DFT results

compound, system, functional, remark, result
α-quartz SiO2(0001) surface with 9.7 geminal OH groups per nm², "etch step (*O)SiF3 + HCl(g) + NH3(g) → *OH + NH3(g) + SiClF3(g) (HCl breaking the last Si-O back bond, with NH3 as the proton's relay; once the site has reacted with 1 HF), A_cell = 1.44 nm²", HSE06-D3(BJ)//r2SCAN+rVV10, r2SCAN+rVV10 missed its lab check on barriers; a barrierless path may exist; a higher saddle may lie on the way; a proton is already shared or passed in the adsorbed state; the saddle covers only a later part of the step, "activation energy from the adsorbed state 1.73 eV; overall reaction barrier, taken as the greatest climb from any state to a later one on the energy profile including desorption 1.73 eV"
Si(100) 2×1 with both atoms of every dimer bearing one Cl, "etch step (*O)2(*SiCl)SiCl + Cl(g) → (*O)2SiCl2 + *SiCl• (Cl• breaking the Si-Si dimer bond; O inserted in two of its back bonds), 1.18 nm² slab cell", HSE06-D3(BJ)//r2SCAN+rVV10, this method missed its lab check on barriers; a lower path may exist; its electronic state is in doubt; semilocal DFT tends to lower or remove radicals' barriers, activation energy from the adsorbed state 0.52 eV; reverse reaction barrier 2.34 eV